First-principles data

HSE06, as a correction to r2SCAN+rVV10 predicts that the (100) surface of CuCdF4 (I4/mcm) has a HSE06 depth of the valence band maximum below the vacuum level of 9.77 eV and a HSE06 electron affinity of the most stable surface of 4.62 eV.